{"compound": "Wulff shape of antipolar orthorhombic (Pbca) Hf0.5Zr0.5O2", "system": "long axis a, with water at a chemical potential of -1.0 eV from a free molecule's energy at 0 K, built from the faces (001), (010), (011), (100), (201), (210), (211)", "method": "r²SCAN+rVV10", "remark": "not checked against measurements", "area share of the (211) faces [%]": 57, "area share of the (100) faces [%]": 15, "area share of the (001) faces [%]": 14, "area share of the (010) faces [%]": 13, "area share of the (011) faces [%]": 0.0, "area share of the (201) faces [%]": 0.0}